Crystal; Symmetry; Theory; Volume per atom [Å³/atom]
F7Na2Os; P-1, no. 2; r²SCAN; 15.5